Calculated properties

* Fe₃AlGe, film with its surfaces parallel to the (10-11) planes, thickness: approx. 8 Å, indexing: ordered cell: HSE06 density of states within about 0.2 eV of the Fermi level 0.416 states/eV per atom, spin polarisation near the Fermi level 0.18 %, largest spin moment on one atom 2.837 μB
* PbB₂ZrO₆ in R-3, #148, Bi_Pb center, 1 in every 7 substituted: PBEsol net spin moment of the cell 1 μB, largest spin moment on one atom 0.294 μB
* RuAgBi2O6 in R3, neutral O vacancy (site 1 of 2), 30-atom cell: HSE06 calculated widest gap near the Fermi level 0.799 eV, calculated gap between filled and empty levels 0.799 eV, net spin moment of the cell 7 μB, largest spin moment on one atom 1.730 μB
* PbCl2-type europium(II) chloride, neutral Liᵢ center, 24 atoms/cell: r2SCAN net spin moment of the cell 57 μB, largest spin moment on one atom 7.022 μB